Computed values

PuVO3 (P-1); hybrid DFT (HSE06); calculated band-gap energy 2.50 eV
In2BiSb (P-4m2); r²SCAN+rVV10; minimum indium–antimony bond distance d_min 2.84 angstrom; minimum indium–bismuth bond distance d_min 2.89 angstrom
Ag₂AsCl₅ (P1); r²SCAN+rVV10; in-plane me* 1.1 m_e; electron density-of-states effective mass 2.0 m_e; CB effective density of states at 300 K 7e+19 cm^-3; energy separation to the next conduction band 0.09 eV; valence-band hole effective mass 1.2 m_e; mh* (∥ layers) 0.77 m_e
BaRhO₂ (Cmcm); DFT (r2SCAN); C11 143 GPa; C12 57.9 GPa; C13 22.8 GPa; C22 153 GPa; C23 45.2 GPa; C33 184 GPa
La₃Rh₂Pt₂Ge₄ (Immm); DFT (r2SCAN); C44 46.0 GPa; C55 46.7 GPa; C66 57.2 GPa
Tl5SbS6 (C2/m); r²SCAN+rVV10; mean atoms-in-molecules (AIM) charge on Tl 0.76 e; mean atoms-in-molecules (AIM) charge on Sb 1.28 e; mean atoms-in-molecules (AIM) charge on S -0.85 e
PuB₄ (P4/mbm); DFT (r2SCAN); calculated band-gap energy 0.00 eV
YCo₂Ge₂ (P4/nmm); DFT (r2SCAN); yttrium 4d density of states at the Fermi energy per eV per yttrium atom 0.59; cobalt 3d density of states at the Fermi energy per eV per cobalt atom 0.82; germanium 4s density of states at the Fermi energy per eV per germanium atom 0.022; germanium 4p density of states at the Fermi energy per eV per germanium atom 0.28
La₅YAu₆ (Immm); DFT (r2SCAN); La 5d PDOS per atom integrated over occupied states 2.2; centre of gravity of the occupied La 5d states with respect to the Fermi energy -2.37 eV; La 4f PDOS per atom integrated over occupied states 0.2; centre of gravity of the occupied La 4f states with respect to the Fermi energy -2.04 eV; Y 4d PDOS per atom integrated over occupied states 2.0; centre of gravity of the occupied Y 4d states with respect to the Fermi energy -2.62 eV
SrLaVO4 (Cc); r²SCAN+U; modulus of the lanthanum nuclear quadrupole coupling e²Qq/h 62.2 MHz; highest-frequency La NQR line 13.3 MHz; main component Vzz of the EFG tensor at V -5.66 ×10²¹ V/m²; electric field gradient asymmetry η at the vanadium nucleus 0.55; modulus of the vanadium nuclear quadrupole coupling e²Qq/h 7.12 MHz; highest-frequency V NQR line 1.48 MHz
Ba₃Ga₄ (Immm); DFT (r2SCAN); density of states at the Fermi energy 0.82 per eV per atom
TlIn₂TiBr₆ (P1̄); r²SCAN+U+rVV10; Nv at 300 K 4e+19 cm^-3; VB1–VB2 splitting in the spin channel of the VBM 0.76 eV; energy distance to the opposite-spin VBM 0.74 eV
Rb₂Zn₃F₈ (C2/m); hybrid DFT (HSE06); calculated smallest valence-to-conduction band separation at the same k-point 6.76 eV; calculated electronic band gap Eg with SOC included 6.54 eV
VMn₂Ir (Fm3̄m); DFT (r2SCAN); E_form -0.44 eV/atom
PtRhF₆ (P1̄); hybrid DFT (HSE06); calculated band-gap energy 2.15 eV
AuCu3-type YbSn₃; DFT (r2SCAN); minimum ytterbium–tin bond distance d_min 3.31 angstrom
Y3RhPt2Sn3 (P-62m); DFT (r2SCAN); shear elastic modulus 44.3 GPa; Young's modulus 118 GPa; transverse contraction ratio 0.33; density 9.64 g/cm3; bulk modulus 117 GPa; A^U 2.8
LaAgOSe (P4/nmm); hybrid DFT (HSE06); calculated band-gap energy 2.17 eV
C₁₆H₁₂N₂O₅ (P1̄); r²SCAN+rVV10 shifted to the HSE06 gap; calculated offset of the absorption onset above the band gap 0.03 eV; lowest photon energy with direct absorption coefficient α_dir ≥ 10 μm⁻¹ 3.89 eV; direct-transition absorption coefficient α(589 nm) 0.00 per μm; ideal solar conversion efficiency of a 0.5 micron thick PV cell without phonon-assisted absorption 10.7 %
CaLa₁₅Y₄ (P4/mmm); DFT (r2SCAN); minimum lanthanum–yttrium bond distance d_min 3.73 angstrom; La–La nearest-neighbor distance 3.75 angstrom; minimum calcium–lanthanum bond distance d_min 3.77 angstrom
LaPt₂Ga (Pnma); DFT (r2SCAN); La 5d PDOS per atom integrated over occupied states 1.9; centre of gravity of the occupied La 5d states with respect to the Fermi energy -3.16 eV; La 4f PDOS per atom integrated over occupied states 0.2; centre of gravity of the occupied La 4f states with respect to the Fermi energy -2.42 eV; Pt 5d PDOS per atom integrated over occupied states 9.0; centre of gravity of the occupied Pt 5d states with respect to the Fermi energy -3.43 eV
Ca₂Cu₂As₃ (Cmcm); DFT (r2SCAN); reflectivity at 450 nm 38 %; reflectivity at 550 nm 31 %; reflectivity at 633 nm 24 %; reflectivity at 650 nm 23 %
Mg₂Pd₈Ag (C2/m); DFT (r2SCAN); reflectivity at 450 nm 55 %; reflectivity at 550 nm 61 %; reflectivity at 633 nm 63 %; reflectivity at 650 nm 63 %
YCu₃Zn (I4mm); DFT (r2SCAN); minimum copper–zinc bond distance d_min 2.42 angstrom; Cu–Cu nearest-neighbor distance 2.43 angstrom; minimum yttrium–copper bond distance d_min 2.96 angstrom